Computed values

When the reaction B-O + CH3OH → B-OCH3 + H-O of one molecule with one B-O bond in Si<sub>28</sub>B<sub>6</sub>P<sub>4</sub>O<sub>75</sub> model of BPSG with three B and two P for every 14 Si (single representative site, bond length 1.36 Å, bond angle 124° at the leaving O, nearest neighbors 3 O for the attacked B and 1 B and 1 Si for the leaving O) is calculated with r2SCAN+rVV10 (remark: this method missed its lab check on reaction energies; the glass is a bond-switching model), the reaction energy (from the free gas and the empty glass, negative if favourable) is -0.07 eV.

We ran HSE06 on Y on Zr's site in monoclinic ZrO2 in P21/c (net spin 2 μB at charge +1 and 1 μB at charge 0, in a metastable form at charge +1) (remark: the same atoms are lower as another defect; such energies were too low in their lab check) and found that its vertical emission energy if radiative (electron capture at charge +1) is 3.82 eV.

We ran HSE06 ΔSCF on r2SCAN+rVV10 geometries on a C atom (in C4H10AlO; bonded to 3 H and C; one of 2 alike) of the adsorbed product of the step O-H* + AlMe2(OiPr) → O-AlMe(OiPr)* + CH4 on hydroxylated monoclinic HfO<sub>2</sub>(-111) slab carrying 2.3 terminal OH groups, 2.3 bridging OH groups and 2.3 H<sub>2</sub>O molecules per square nanometer of surface (0.76 nm⁻² coverage) (remark: not checked against measurements; the product may have lower forms) and found that its core-level C 1s binding-energy shift (relative to C bonded to 3 H and C in gaseous AlMe2(OiPr)) is -0.62 eV.

When the decomposition of H<sub>2</sub>O* to OH* + H* over Rh(211) in the presence of coadsorbed cyclopentadienyl (Cp) at 1.7 nm⁻² (surface cell area 1.78 nm²) is calculated with RPBE//rev-vdW-DF2 (remark: not checked against measurements; the search may have missed a lower arrangement of the layer), the reaction energy (each species adsorbed separately) is -0.45 eV.